Computed values

When a neutral C interstitial (C_{i}) in Zn4Cu3Pt in No. 51 (supercell size: 32 atoms, reference: pure elements) is calculated with MACE-MPA-0 (machine-learned potential), the formation energy is 2.9 eV.
We ran DFT-r2SCAN on a neutral Ge vacancy in PbGeP2O8 in C2/c (48-atom cell, from the pure elements) and found that its formation energy is 12.2 eV.
When a neutral Ti antisite on the Si site (Ti_{Si}) in TiSiC2 in No. 115 (supercell size: 32 atoms, reference: pure elements) is calculated with MS2 (remark: doubtful: it includes the strain energy of another functional's geometry), the formation energy is 0.4 eV.
We ran MS-B86bl on a neutral La vacancy (V_{La}) (20-fold site) in Al7La3Mg2 in No. 166 (supercell size: 48 atoms, reference: pure elements) (remark: doubtful: it includes the strain energy of another functional's geometry) and found that its formation energy is 2.1 eV.
We ran r2SCAN+D3(BJ)-ATM on a neutral Se vacancy (V_{Se}) (site 2 of 3) in TaHf2Se3Te3 in No. 156 (supercell size: 36 atoms, reference: pure elements) (remark: doubtful: it includes the strain energy of another functional's geometry) and found that its formation energy is 4.3 eV.
We ran DFT-PBEsol on a neutral Cu vacancy (V_{Cu}) (site 1 of 3) in Cu5Rh3 in No. 166 (copper-rich, 32 atoms/cell) and found that its formation energy is 1.8 eV.
We ran DFT-r2SCAN on a neutral Y-on-Zn antisite in YRuZn2 in I4/mmm (32-atom cell, from the pure elements) and found that its formation energy is 1.4 eV.
We ran DFT-r2SCAN on a neutral Mo vacancy (V_{Mo}) (next to 6 Mo and 6 Pt) in Pt4Mo5 in No. 139 (molybdenum-rich, 27 atoms/cell) and found that its formation energy is 2.1 eV.
We ran DFT-r2SCAN on a neutral Hf vacancy (V_{Hf}) (site 1 of 7) in TaHf7C6N2 in No. 8 (supercell size: 48 atoms, reference: pure elements) and found that its formation energy is 5.8 eV.
We ran DFT-PBEsol on a neutral Rb vacancy (V_{Rb}) in ZrLi2Rb2Te4 in No. 5 (supercell size: 36 atoms, reference: pure elements) and found that its formation energy is 2.9 eV.
We ran DFT-HSE06 on a neutral As vacancy (V_{As}) (site 3 of 3) in Al6PAs5 in No. 21 (supercell size: 48 atoms, reference: pure elements) and found that its formation energy is 4.5 eV.
We ran DFT (LDA) on a neutral Ga vacancy (V_{Ga}) (site 4 of 4) in Al4Ga4TeSe7 in No. 156 (supercell size: 48 atoms, reference: pure elements) (remark: doubtful: it includes the strain energy of another functional's geometry) and found that its formation energy is 1.4 eV.
When a neutral Cu vacancy (V_{Cu}) (10-fold site) in Cu2Te in No. 63 (tellurium-rich, 36 atoms/cell) is calculated with HSE06+D3(BJ) (remark: doubtful: it includes the strain energy of another functional's geometry), the formation energy is 0.7 eV.
When a neutral Rh vacancy (V_{Rh}) (5-fold site) in Sn2Rh2Sr in No. 129 (supercell size: 30 atoms, reference: pure elements) is calculated with DFT-PBEsol, the formation energy is 1.0 eV.
When a neutral Pt antisite on the Sn site (Pt_{Sn}) in half-Heusler SnPtMg (supercell size: 24 atoms, reference: pure elements) is calculated with PET-OMat-S (machine-learned potential), the formation energy is 1.1 eV.
When a neutral Sb vacancy (V_{Sb}) (site 3 of 4) in Bi2Sb4S2Te7 in No. 156 (supercell size: 45 atoms, reference: pure elements) is calculated with HSE06+D3(BJ) (remark: doubtful: it includes the strain energy of another functional's geometry), the formation energy is 1.8 eV.